Simulation summary

MnPt3Ni4 [P4/mmm] (-0.5% biaxial strain in the (001) plane) was studied in PBEsol+DMFT (remark: not the ground state), where its theoretical energy gap equals 0.00 eV. monoclinic HgZnSeTe [No. 9] was studied in PET-OMAD-S (machine-learned potential), where its bulk modulus equals 50 GPa. Within PBEsol, In8As3Sb5 [C222] (-2.4% uniaxial strain along [100], other dimensions held) (remark: doubtful) is found to have an elastic strain energy of 4.527 meV atom⁻¹. rhombohedral HfZr₇C₄As [No. 160] was studied in r2SCAN, where its enthalpy of formation equals -0.87 eV atom⁻¹.